Calculated properties

Compound & Space group & System & Theory & Remark & Result \\
\hline
Al$_{4}$Cu$_{6}$NiCo & C2/m & - & EV93 & - & net magnetic moment μ 0.18 μ_B/atom \\
lanthanum orthoantimonate (LaSbO$_{4}$) & C2/c & - & mTASK & - & calculated largest gap near E$_{F}$ 3.914 eV; calculated highest occupied to lowest unoccupied eigenvalue gap 3.914 eV \\
Al$_{2}$ZnAu$_{2}$La & P-3m1 & - & PBEsol & without LO-TO splitting & highest optical phonon frequency at Γ 293 cm-1 \\
Al$_{2}$FeB$_{2}$ & P4/mbm & B$_{\mathrm{Fe}}^{×}$ center, 40-atom host supercell, chemical potentials taken from the elemental phases & HSE06 & doubtful: it includes the strain energy of another functional's geometry & defect formation energy 1.91 eV \\
Ni$_{2}$Co$_{3}$Ir & P3m1 & (11-20) face, 5.1 Å thick & HISS & - & calculated band gap E$_{g}$ 0.00 eV \\
PdFeP & P4/nmm & - & rev-vdW-DF2 & - & density of states within about 0.2 eV of the Fermi energy 0.925 states/eV per atom \\
Zr$_{2}$Hf$_{2}$N$_{3}$ & C2/m & - & PBEsol & - & B$_{0}$ 222 GPa \\
Ga$_{6}$InP$_{3}$As$_{4}$ & R3m & P$_{\mathrm{Ga}}^{×}$ center (site 4 of 6), 42-atom host supercell, chemical potentials taken from the elemental phases & PBEsol & doubtful: it relaxed to a cell whose proportions differ from the given one's by over 8% & defect formation energy 2.42 eV \\